First-principles data

Formula; Space group; Case; Theory; Remark; Em (3D) [eV]; Highest transition-state energy among the impurity hops, referenced to the ground-state impurity–vacancy complex [eV]
cubic RuSi; Pm3̄m; vacancy-mediated La diffusion, substitutional on the Ru site, paired with V_Ru; RPBE on r2SCAN geometries; "not checked against measurements; an upper bound; activation energies built on it missed their lab check"; 2.97; 0.52